According to HSE06, In replacing Ge in potassium germyl (KGeH₃) (P2₁/m) (1 in 6) has a calculated widest gap near the Fermi level of 1.199 eV, a calculated gap between filled and empty levels of 1.199 eV, a net spin moment of the cell of 1 μB and a largest spin moment on one atom of 0.038 μB.
According to r2SCAN+rVV10, a neutral Cd vacancy defect in Cd1 Pb1 S1 Te1 (Pmm2) (32-atom cell) has a mean outward shift of the defect site's first shell of neighbours of 0.071 Å.
At the HSE06 level, the (110) face of Al2 Ir2 Ni1 Ru3 (P4/mmm) (3.9 Å film) shows a work function of 4.8 eV.
According to r²SCAN, the (110) face of Cu1 Ga2 Ru1 (P4/mmm) (6.6 Å film) has a work function of 4.7 eV.
According to r2SCAN+SOC, the (100) face of Al3 Pt4 Zn1 (I4/mmm) (6.0 Å film) has a density of states within about 0.2 eV of the Fermi level of 0.353 states/eV per atom.
According to PBEsol, a (001)-cut slab of Fe2 Ni6 Pd1 (about 7 Å thick (on the ordered crystal's own axes), with Mn for the outermost Ni) has a magnetic moment of 1.8 μB/atom.
According to r²SCAN, the (001) surface of CsTl2NbTe4 (I-42m) (18.0 Å film) has an ionization potential of 5.5 eV.
At the r²SCAN level, Zr4O (Pm-3m) shows a lattice constant a of 4.550 Å.